Simulation summary

Task: estimate the rev-vdW-DF2 result for the reaction Co(tmeda)Cl2* → CoCl2* + tmeda* on Si-terminated CoSi2(111) precovered with 6.1 I per nm² (1.49 nm² cell, tmeda: tetramethylethylenediamine) (remark: this method missed its lab check on clean surfaces' barriers; the layer rearranges into a higher form than its reference, and a lower one may exist; the search may have missed a lower arrangement of the layer; getting through the layer probably has a higher barrier; it binds differently on the clean surface).
Answer: transition-state energy relative to that on the clean surface, both referenced to the gas phase 1.56 eV